- F/Cu(100) with 11.8 F atoms nm⁻² adsorbed on the originally clean surface, reaction HF(g) → F(surface) + 1/2 H2(g), 1.01 nm² cell: r2SCAN+rVV10 (remark: this method missed its lab check; a rebuilt layer, which a real surface needn't reach) mean reaction energy (from zero up to this coverage) -0.31 eV
- originally bare (010) face of alpha-MoO3 after uptake of 3.1 HCl molecules per square nanometer, reaction HCl(g) → HCl(surface, split or whole), 1.29 nm² cell: RPBE//r2SCAN+rVV10 (remark: not checked against measurements; a rebuilt layer, which a real surface needn't reach; the slab may be too thin) mean reaction energy (from zero up to this coverage) 0.02 eV, mean reaction energy (from 1.5 per nm² up to this coverage) -0.09 eV
- fluorinated α-Al2O3(0001) with 15.3×10¹⁴ bridging F/cm², after adsorbing 4.4×10¹⁴ HF/cm², reaction HF(g) → HF(surface, split or whole), 1.37 nm² cell: rev-vdW-DF2//r2SCAN+rVV10 (remark: not checked against measurements; a rebuilt layer, which a real surface needn't reach) mean reaction energy (from zero up to this coverage) -0.72 eV, mean reaction energy (from 2.9 per nm² up to this coverage) -0.84 eV
- Si(100) slab with N surface coverage of 13.5 atoms per square nanometre, built from the bare p(2×2) surface with buckled dimers, reaction NH3(g) → N(surface) + 3/2 H2(g), 1.18 nm² cell: RPBE//r2SCAN+rVV10 (remark: r2SCAN+rVV10 missed its lab check on metals; a rebuilt layer, which a real surface needn't reach) mean reaction energy (from zero up to this coverage) -0.26 eV
- Br/Rh(100) with 13.9 Br atoms nm⁻² adsorbed on the originally clean surface, reaction Br(g) → Br(surface), 1.15 nm² cell: RPBE//r2SCAN+rVV10 (remark: r2SCAN+rVV10 missed its lab check; a rebuilt layer, which a real surface needn't reach; its electronic state is in doubt) mean reaction energy (from zero up to this coverage) -1.95 eV
- F-substituted rutile GeO2(110) (initially bare, 8.4 O/nm² replaced, 2 F per O), reaction O(surface) + 2 HF(g) → 2 F(surface) + H2O(g), 1.07 nm² cell: rev-vdW-DF2//r2SCAN+rVV10 (remark: not checked against measurements; sensitive to the slab's thickness) mean reaction energy (from zero up to this coverage) -0.79 eV, mean reaction energy (from 5.6 per nm² up to this coverage) -0.47 eV
- initially bare TiN(100), after adsorbing 16.8 S per nm², reaction 1/2 S2(g) → S(surface), 0.71 nm² cell: RPBE//r2SCAN+rVV10 (remark: not checked against measurements; a rebuilt layer, which a real surface needn't reach; the slab may be too thin) mean reaction energy (from zero up to this coverage) -0.39 eV, mean reaction energy (from 11.2 per nm² up to this coverage) 0.16 eV
- restructured C54 TiSi2(001) with 3.8 O nm⁻² adsorbed on the initially bare surface, reaction 1/2 O2(g) → O(surface), 1.57 nm² cell: RPBE//r2SCAN+rVV10 (remark: not checked against measurements; a rebuilt layer, which a real surface needn't reach) mean reaction energy (from zero up to this coverage) -3.53 eV, mean reaction energy (from 0.6 per nm² up to this coverage) -3.48 eV
- Ge(100) slab with I surface coverage of 3.1 atoms per square nanometre, built from the bare p(2×2) surface with buckled dimers, reaction 1/2 I2(g) → I(surface), 1.28 nm² cell: rev-vdW-DF2//r2SCAN+rVV10 (remark: r2SCAN+rVV10 missed its lab check on metals) mean reaction energy (from zero up to this coverage) -1.47 eV, mean reaction energy (from 1.6 per nm² up to this coverage) -1.46 eV
- initially bare rutile SnO2(110), after replacing 0.8 O per nm² by 2 F each, reaction O(surface) + F2(g) → 2 F(surface) + 1/2 O2(g), 1.29 nm² cell: rev-vdW-DF2//r2SCAN+rVV10 (remark: not checked against measurements; sensitive to the slab's thickness) mean reaction energy (from zero up to this coverage) -4.79 eV
- wurtzite ZnO(10-10) with 4.5 H/nm² adsorbed on the bare surface, reaction 1/2 H2(g) → H(surface), 1.34 nm² cell: HSE06//r2SCAN+rVV10 (remark: not checked against measurements) mean reaction energy (from zero up to this coverage) -0.34 eV, mean reaction energy (from 1.5 per nm² up to this coverage) -0.37 eV
- Br/W(110) with 14.2 Br atoms nm⁻² adsorbed on the originally clean surface, reaction 1/2 Br2(g) → Br(surface), 0.85 nm² cell: rev-vdW-DF2//r2SCAN+rVV10 (remark: r2SCAN+rVV10 missed its lab check; a rebuilt layer, which a real surface needn't reach) mean reaction energy (from zero up to this coverage) -1.47 eV, mean reaction energy (from 10.6 per nm² up to this coverage) -0.03 eV
- In0.5Ga0.5As(110) slab, initially bare, with Cl surface coverage of 5.5 atoms per square nanometre, reaction HCl(g) → Cl(surface) + 1/2 H2(g), 1.46 nm² cell: r2SCAN+rVV10 (remark: this method missed its lab check on metals; a rebuilt layer, which a real surface needn't reach; the alloy is an ordered stand-in) mean reaction energy (from zero up to this coverage) -1.00 eV
- Cl/Au(111) with 13.7 Cl atoms nm⁻² adsorbed on the originally clean surface, reaction HCl(g) → Cl(surface) + 1/2 H2(g), 0.87 nm² cell: rev-vdW-DF2//r2SCAN+rVV10 (remark: r2SCAN+rVV10 missed its lab check; a rebuilt layer, which a real surface needn't reach) mean reaction energy (from zero up to this coverage) 0.13 eV
- otherwise bare NiSi(010) slab (Pnma, with b the smallest lattice parameter) carrying 7.1 S adatoms per nm², reaction 1/2 S2(g) → S(surface), 1.13 nm² cell: rev-vdW-DF2//r2SCAN+rVV10 (remark: not checked against measurements; a rebuilt layer, which a real surface needn't reach; the starting surface has a lower form) mean reaction energy (from zero up to this coverage) -2.36 eV, mean reaction energy (from 3.5 per nm² up to this coverage) -2.08 eV
- initially bare 4H-SiC(11-20) after adsorption of 3.7 Cl per nm², reaction HCl(g) → Cl(surface) + 1/2 H2(g), 1.07 nm² cell: r2SCAN+rVV10 (remark: this method missed its lab check on metals) mean reaction energy (from zero up to this coverage) -1.49 eV
- cubic TaN(100) from a bare start, with 5.2 N per nm² substituted, each by 2 O, reaction N(surface) + O2(g) → 2 O(surface) + 1/2 N2(g), 0.77 nm² cell: rev-vdW-DF2//r2SCAN+rVV10 (remark: not checked against measurements; a rebuilt layer, which a real surface needn't reach; the slab may be too thin; the starting surface has a lower form) mean reaction energy (from zero up to this coverage) -6.89 eV
- initially bare GaN(10-10), after replacing 6.1 N per nm² by 3 F each, reaction N(surface) + 3/2 F2(g) → 3 F(surface) + 1/2 N2(g), 0.99 nm² cell: HSE06//r2SCAN+rVV10 (remark: not checked against measurements; a rebuilt layer, which a real surface needn't reach) mean reaction energy (from zero up to this coverage) -10.44 eV
- diamond(111), with one H on each top C atom, after adsorbing 2.3 O per nm², reaction O(g) → O(surface), 0.88 nm² cell: HSE06//r2SCAN+rVV10 (remark: r2SCAN+rVV10 missed its lab check on metals) mean reaction energy (from zero up to this coverage) -4.32 eV
- reconstructed, initially clean β-Si3N4(0001) surface with 4.0 adsorbed Cl atoms per nm², reaction HCl(g) → Cl(surface) + 1/2 H2(g), 1.50 nm² cell: rev-vdW-DF2//r2SCAN+rVV10 (remark: not checked against measurements; a rebuilt layer, which a real surface needn't reach; its edge-sharing tetrahedra may be unusually reactive) mean reaction energy (from zero up to this coverage) -1.43 eV
- SrTiO3(001) (tetragonal, TiO2-terminated), bare before adsorption of 2.5 HCl per nm², reaction HCl(g) → HCl(surface, split or whole), 1.21 nm² cell: r2SCAN+rVV10 (remark: not checked against measurements) mean reaction energy (from zero up to this coverage) -1.83 eV, mean reaction energy (from 0.8 per nm² up to this coverage) -1.77 eV
- reconstructed fluorinated β-Ga2O3(010) with terminal and bridging F, after replacing 0.7 O per nm² by 2 F each, reaction O(surface) + 2 HF(g) → 2 F(surface) + H2O(g), 1.37 nm² cell: r2SCAN+rVV10 (remark: not checked against measurements; a rebuilt layer, which a real surface needn't reach) mean reaction energy (from zero up to this coverage) -0.64 eV
- initially bare Nb(110), after adsorbing 9.8 N per nm², reaction NH3(g) → N(surface) + 3/2 H2(g), 0.92 nm² cell: r2SCAN+rVV10 (remark: this method missed its lab check; a rebuilt layer, which a real surface needn't reach) mean reaction energy (from zero up to this coverage) -1.91 eV
- GaAs(110) slab, initially bare, with O surface coverage of 4.4 atoms per square nanometre, reaction O(g) → O(surface), 1.35 nm² cell: RPBE//r2SCAN+rVV10 (remark: r2SCAN+rVV10 missed its lab check on metals; a rebuilt layer, which a real surface needn't reach) mean reaction energy (from zero up to this coverage) -5.05 eV
- fluorinated anatase TiO2(101) (F_term = 5.2 nm⁻², F_br = 5.2 nm⁻²) after exchanging 1.7 O nm⁻² for 2 F each, reaction O(surface) + F2(g) → 2 F(surface) + 1/2 O2(g), 1.16 nm² cell: r2SCAN+rVV10 (remark: not checked against measurements; a rebuilt layer, which a real surface needn't reach) mean reaction energy (from zero up to this coverage) -3.88 eV